Calculated properties

Cu2SnTe3 [Cc, monoclinic], -2% uniaxial strain along [001] by r²SCAN → maximum first-shell Te–neighbour separation r_max 2.863 Å, mean strain normal to the load axis 0.611 %